Simulation summary

With RPBE//rev-vdW-DF2, we obtain for NH₃ overlayer on Ru(101̄5) (1.35 nm² cell) a mean adsorption energy per adsorbate at 0.7 per nm² (negative values mean binding) of -0.85 eV, a mean adsorption energy per adsorbate at 3.0 per nm² (negative values mean binding) of -0.64 eV, a mean adsorption energy per adsorbate at 4.4 per nm² (negative values mean binding) of -0.50 eV and a mean adsorption energy per adsorbate at 5.9 per nm² (negative values mean binding) of -0.41 eV.
With rev-vdW-DF2, we obtain for CO-covered Si-terminated NbSi₂(101̄2) (1.53 nm² cell) (remark: not checked against measurements) a mean adsorption energy per adsorbate at 0.7 per nm² (negative values mean binding) of -1.41 eV, a mean adsorption energy per adsorbate at 2.0 per nm² (negative values mean binding) of -1.36 eV, a mean adsorption energy per adsorbate at 3.9 per nm² (negative values mean binding) of -1.32 eV, a mean adsorption energy per adsorbate at 5.9 per nm² (negative values mean binding) of -1.27 eV, a mean adsorption energy per adsorbate at 6.5 per nm² (negative values mean binding) of -1.18 eV and a mean adsorption energy per adsorbate at 7.8 per nm² (negative values mean binding) of -1.06 eV.
With r2SCAN+rVV10//rev-vdW-DF2, we obtain for CH₃-covered Al/Ir-terminated IrAl(110) (1.02 nm² cell) (remark: not checked against measurements) a mean adsorption energy per adsorbate at 9.8 per nm² (negative values mean binding) of -1.77 eV, a mean adsorption energy per adsorbate at 10.8 per nm² (negative values mean binding) of -1.63 eV and a mean adsorption energy per adsorbate at 11.7 per nm² (negative values mean binding) of -1.50 eV.
With rev-vdW-DF2, we obtain for an adlayer of CO on Al-terminated Al3Ta(110) (1.4 nm² cell) (remark: not checked against measurements) a mean adsorption energy per adsorbate at 12.9 per nm² (negative values mean binding) of -0.67 eV.
Calculations on NO overlayer on Mo(111) (1.2 nm² cell) with RPBE//rev-vdW-DF2 (remark: the surface itself rearranges) yield a mean adsorption energy per adsorbate at 15.8 per nm² (negative values mean binding) of -1.77 eV.
Calculations on an adlayer of NH3 on Si-terminated C49-TiSi2(021) (axes a < c < b) (1.36 nm² cell) with rev-vdW-DF2 (remark: not checked against measurements) yield a mean adsorption energy per adsorbate at 0.7 per nm² (negative values mean binding) of -0.76 eV, a mean adsorption energy per adsorbate at 3.7 per nm² (negative values mean binding) of -0.53 eV and a mean adsorption energy per adsorbate at 5.9 per nm² (negative values mean binding) of -0.33 eV.
With optB88-vdW//rev-vdW-DF2, we obtain for a layer of adsorbed NO on β-Mo₂N(001) with mixed Mo/N termination (1.08 nm² cell) (remark: not checked against measurements) a mean adsorption energy per adsorbate at 0.9 per nm² (negative values mean binding) of -3.75 eV, a mean adsorption energy per adsorbate at 1.9 per nm² (negative values mean binding) of -3.73 eV, a mean adsorption energy per adsorbate at 2.8 per nm² (negative values mean binding) of -3.64 eV, a mean adsorption energy per adsorbate at 5.6 per nm² (negative values mean binding) of -3.25 eV, a mean adsorption energy per adsorbate at 10.2 per nm² (negative values mean binding) of -2.66 eV and a mean adsorption energy per adsorbate at 11.1 per nm² (negative values mean binding) of -2.61 eV.
With RPBE//rev-vdW-DF2, we obtain for an adlayer of NH3 on Al-terminated θ-CuAl2(001) (1.46 nm² cell) (remark: not checked against measurements) a mean adsorption energy per adsorbate at 0.7 per nm² (negative values mean binding) of -0.58 eV, a mean adsorption energy per adsorbate at 2.7 per nm² (negative values mean binding) of -0.50 eV, a mean adsorption energy per adsorbate at 4.1 per nm² (negative values mean binding) of -0.37 eV and a mean adsorption energy per adsorbate at 5.5 per nm² (negative values mean binding) of -0.29 eV.
With RPBE//rev-vdW-DF2, we obtain for NO-covered Hf/N-terminated HfN(100) (1.03 nm² cell) (remark: not checked against measurements) a mean adsorption energy per adsorbate at 1.0 per nm² (negative values mean binding) of -2.39 eV, a mean adsorption energy per adsorbate at 1.9 per nm² (negative values mean binding) of -2.37 eV, a mean adsorption energy per adsorbate at 2.9 per nm² (negative values mean binding) of -2.37 eV, a mean adsorption energy per adsorbate at 3.9 per nm² (negative values mean binding) of -2.28 eV and a mean adsorption energy per adsorbate at 4.9 per nm² (negative values mean binding) of -2.11 eV.
With rev-vdW-DF2, we obtain for an adlayer of CO on Si-terminated IrSi(011) (axes b < a < c) (1.57 nm² cell) (remark: not checked against measurements; the surface itself rearranges; at best metastable in rev-vdW-DF2; a forced packing, past saturation) a mean adsorption energy per adsorbate at 15.3 per nm² (negative values mean binding) of -0.40 eV.
With r2SCAN+rVV10//rev-vdW-DF2, we obtain for C₂H₄ overlayer on Ir(211) (1.09 nm² cell) a mean adsorption energy per adsorbate at 0.9 per nm² (negative values mean binding) of -2.26 eV, a mean adsorption energy per adsorbate at 1.8 per nm² (negative values mean binding) of -2.27 eV, a mean adsorption energy per adsorbate at 2.7 per nm² (negative values mean binding) of -2.27 eV, a mean adsorption energy per adsorbate at 3.7 per nm² (negative values mean binding) of -2.11 eV, a mean adsorption energy per adsorbate at 5.5 per nm² (negative values mean binding) of -1.73 eV and a mean adsorption energy per adsorbate at 6.4 per nm² (negative values mean binding) of -1.52 eV.
With optB88-vdW//rev-vdW-DF2, we obtain for CO-covered Al/Rh-terminated RhAl(110) (1.01 nm² cell) (remark: not checked against measurements) a mean adsorption energy per adsorbate at 1.0 per nm² (negative values mean binding) of -1.81 eV, a mean adsorption energy per adsorbate at 4.0 per nm² (negative values mean binding) of -1.79 eV, a mean adsorption energy per adsorbate at 5.9 per nm² (negative values mean binding) of -1.66 eV, a mean adsorption energy per adsorbate at 7.9 per nm² (negative values mean binding) of -1.50 eV, a mean adsorption energy per adsorbate at 9.9 per nm² (negative values mean binding) of -1.28 eV and a mean adsorption energy per adsorbate at 11.9 per nm² (negative values mean binding) of -1.13 eV.
Calculations on an adlayer of chd on Rh(111) (1.01 nm² cell, chd: 1,3-cyclohexadiene) with optB88-vdW//rev-vdW-DF2 (remark: not checked against measurements) yield a mean adsorption energy per adsorbate at 1.0 per nm² (negative values mean binding) of -2.30 eV, a mean adsorption energy per adsorbate at 2.0 per nm² (negative values mean binding) of -2.15 eV and a mean adsorption energy per adsorbate at 3.0 per nm² (negative values mean binding) of -2.04 eV.
With r2SCAN+rVV10//rev-vdW-DF2, we obtain for PF₃-covered Ni/Si-terminated NiSi(111) (1.16 nm² cell) (remark: not checked against measurements) a mean adsorption energy per adsorbate at 0.9 per nm² (negative values mean binding) of -1.15 eV, a mean adsorption energy per adsorbate at 1.7 per nm² (negative values mean binding) of -1.12 eV, a mean adsorption energy per adsorbate at 2.6 per nm² (negative values mean binding) of -1.11 eV, a mean adsorption energy per adsorbate at 3.5 per nm² (negative values mean binding) of -1.04 eV, a mean adsorption energy per adsorbate at 4.3 per nm² (negative values mean binding) of -0.94 eV and a mean adsorption energy per adsorbate at 5.2 per nm² (negative values mean binding) of -0.82 eV.
Calculations on CH₃-covered Si-terminated CoSi₂(111) (1.12 nm² cell) with RPBE//rev-vdW-DF2 (remark: not checked against measurements; at best metastable in rev-vdW-DF2; a forced packing, past saturation) yield a mean adsorption energy per adsorbate at 12.6 per nm² (negative values mean binding) of -0.71 eV.
With RPBE//rev-vdW-DF2, we obtain for an adlayer of PF3 on Al/Co-terminated CoAl(110) (0.91 nm² cell) (remark: not checked against measurements; at best metastable in rev-vdW-DF2; a forced packing, past saturation) a mean adsorption energy per adsorbate at 7.7 per nm² (negative values mean binding) of 0.84 eV.
With RPBE//rev-vdW-DF2, we obtain for an adlayer of vtms on Cu(111) (0.9 nm² cell, vtms: vinyltrimethylsilane, SiC5H12) (remark: not checked against measurements) a mean adsorption energy per adsorbate at 1.1 per nm² (negative values mean binding) of 0.62 eV and a mean adsorption energy per adsorbate at 2.2 per nm² (negative values mean binding) of 0.81 eV.
Calculations on C₆H₆ overlayer on W(110) (1.78 nm² cell) with RPBE//rev-vdW-DF2 (remark: not checked against measurements; at best metastable in rev-vdW-DF2; a forced packing, past saturation) yield a mean adsorption energy per adsorbate at 3.4 per nm² (negative values mean binding) of 0.20 eV.
Calculations on an adlayer of tmeda on Ni(111) (0.85 nm² cell, tmeda: tetramethylethylenediamine) with RPBE//rev-vdW-DF2 (remark: not checked against measurements) yield a mean adsorption energy per adsorbate at 1.2 per nm² (negative values mean binding) of 0.47 eV and a mean adsorption energy per adsorbate at 2.4 per nm² (negative values mean binding) of 0.64 eV.
With optB88-vdW//rev-vdW-DF2, we obtain for NO(ads) on RuSi(110) (CsCl structure type), mixed Ru–Si termination (0.97 nm² cell) (remark: not checked against measurements) a mean adsorption energy per adsorbate at 12.3 per nm² (negative values mean binding) of -1.31 eV.
Calculations on an adlayer of iPr-dad on Co/Si-terminated CoSi(100) (1.56 nm² cell, iPr-dad: 1,4-diisopropyl-1,4-diazabutadiene) with rev-vdW-DF2 (remark: not checked against measurements) yield a mean adsorption energy per adsorbate at 0.6 per nm² (negative values mean binding) of -2.80 eV, a mean adsorption energy per adsorbate at 1.3 per nm² (negative values mean binding) of -2.77 eV, a mean adsorption energy per adsorbate at 1.9 per nm² (negative values mean binding) of -2.32 eV and a mean adsorption energy per adsorbate at 2.6 per nm² (negative values mean binding) of -1.63 eV.
With r2SCAN+rVV10//rev-vdW-DF2, we obtain for an adsorption layer of C₆H₆ on the (210) facet of TiSi (silicon termination, cell edges b < c < a) (1.95 nm² cell) (remark: not checked against measurements) a mean adsorption energy per adsorbate at 0.5 per nm² (negative values mean binding) of -0.70 eV, a mean adsorption energy per adsorbate at 1.0 per nm² (negative values mean binding) of -0.70 eV, a mean adsorption energy per adsorbate at 1.5 per nm² (negative values mean binding) of -0.69 eV, a mean adsorption energy per adsorbate at 2.1 per nm² (negative values mean binding) of -0.69 eV, a mean adsorption energy per adsorbate at 2.6 per nm² (negative values mean binding) of -0.66 eV and a mean adsorption energy per adsorbate at 3.1 per nm² (negative values mean binding) of -0.65 eV.
Calculations on an adlayer of chd on Al-terminated RuAl(100) (1.07 nm² cell, chd: 1,3-cyclohexadiene) with RPBE//rev-vdW-DF2 (remark: not checked against measurements; at best metastable in rev-vdW-DF2; a forced packing, past saturation) yield a mean adsorption energy per adsorbate at 4.7 per nm² (negative values mean binding) of 1.52 eV.
With optB88-vdW//rev-vdW-DF2, we obtain for an overlayer of NO species on the ScSi(010) slab terminated by both Sc and Si atoms (bulk axes c < a < b) (1.16 nm² cell) (remark: not checked against measurements; at best metastable in rev-vdW-DF2) a mean adsorption energy per adsorbate at 0.9 per nm² (negative values mean binding) of -3.59 eV.